First-principles data

With r2SCAN+rVV10, we obtain for the (101) face of stannite CdCu2SiTe4 (space group I-42m) (terminated by a half-occupied layer of Cd, with Te beneath) a perpendicular relaxation of the outermost cadmium atoms away from the slab's central plane of -1.63 Å.
Calculations on a neutral Cu vacancy in Cu3Ga2(SeO3)6 (space group P21/c) (site 4e at 0.12 0.12 0.37, Cu-rich) with r2SCAN meta-GGA yield a formation energy E_f of 3.2 eV.
Calculations on the (110) surface of InGa3Sb4 (space group P-43m) (ending in Ga2Sb2 over InGaSb2 and, on the other side, ending in InGaSb2 over Ga2Sb2) with r2SCAN+rVV10 yield a γ_avg of 0.63 J/m² and a mean tensile surface stress τ (in-plane average) of 0.5 N/m.
With HSE06 hybrid DFT, we obtain for interstitial H next to interstitial H in hexagonal La2O3 (space group P-3m1) a total magnetization for charge state q = +2 of 0 μ_B, a total magnetization for charge state q = 0 of 0 μ_B and a total magnetization for charge state q = -2 of 0 μ_B.
With HSE06 hybrid DFT, we obtain for the (110) surface of Gd2ZrO5 (space group Cmcm) (ending in 2 O over O, from the bulk band edges) a VBM depth below vacuum of 6.6 eV.
Calculations on a germanium-on-silicon antisite defect (Ge(Si)) in tetragonal Be2GeSiAs4 (space group I-4) (in the growth that favours it most) with r2SCAN with HSE06 band edges yield a defect formation energy with EF halfway between the VBM and CBM of 0.01 eV.
With HSE06 on a learned potential's paths, we obtain for magnesium diffusion via vacancies in cubic Mg2Ge (ion charge: 2, path: the easiest) a migration energy barrier of 0.48 eV.
Calculations on the (001) surface of orthorhombic YF3 (space group Pnma) (ending in 2 F over F) with r2SCAN meta-GGA yield a perpendicular relaxation of the outermost fluorine atoms away from the slab's central plane of 0.40 Å.
With r2SCAN meta-GGA, we obtain for the (110) surface of rock-salt NaCl (space group Fm-3m) (ending in half a plane of NaCl over NaCl, from the bulk band edges) an electron affinity χ of 1.0 eV. Measurements on NaCl (rock salt, Fm-3m) find an electron affinity of 0.5 eV (single crystal, from lowering of Na work function at Na colloids in NaCl, photoconductivity versus photoemission threshold).
Calculations on a disordered solid solution of LaRh0.5Pt0.5 (space group Cmcm) with r2SCAN meta-GGA yield a mixing energy of -9.1 meV atom⁻¹, an alloy interaction parameter of -0.073 eV per shared site, a density of 9.77 g/cm^3 and a unit-cell volume increase over the Vegard value of 0.0 %.
Calculations on interstitial gallium (Ga(i)) in orthorhombic Ga6Ca5O14 (space group Cmc21) with r2SCAN with HSE06 band edges (remark: further charges may be stable) yield a zero-phonon line for hole capture in charge state +1 of 2.47 eV, a lattice relaxation energy for hole capture by the +1 charge state of 1.82 eV, an average phonon energy for hole capture in charge state +1 of 38 meV and a classical barrier for nonradiative hole capture in charge state +1 of 0.06 eV.
Calculations on a lithium–zirconium defect pair (Li(Ga)–Zr(Ga)) in beta-Ga2O3 (space group C2/m) with PBE0 yield a (+1/+2) charge transition level above the VBM of 1.05 eV, a (0/+1) charge transition level above the VBM of 1.18 eV and a (−1/0) charge transition level above the VBM of 1.57 eV.